Calculated properties

PtIrV6 in Pm-3
functional: r²SCAN
atomic volume: 13.6 Å3/atom